Computed values

dissociation of adsorbed RuOF₃ into adsorbed RuOF₂ and F on Ru(0001)
functional: non-spin-polarized r2SCAN+rVV10//rev-vdW-DF2 in VASP
remark: the same calculation in rev-vdW-DF2 missed its lab check; these minima needn't be the lowest
forward activation energy from the local minimum immediately preceding the transition state: 0.091 eV
transition-state energy relative to the local minimum just after it on the reaction path: 0.592 eV